unpassivated β-Si<sub>3</sub>N<sub>4</sub> (0001) surface, etch step CHF3(g) → CHF (on 1 N) + 2 F (each on 1 Si), with the surface's Si-N parted, and Si-N and Si-N formed (CHF3 breaking its C-F bond), periodic slab with a lateral area of 1.50 nm² | r²SCAN+rVV10 (remark: the surface is metastable, as it has a lower form) | Hirshfeld charge on the reacting N atom at the transition state: -0.42 e | Hirshfeld charge on the reacting C atom at the transition state: 0.37 e | Hirshfeld charge on the reacting F atom at the transition state: -0.18 e | Δμ<sub>⊥</sub> per cell (initial surface → adsorbed products, outward positive): -0.14 e Å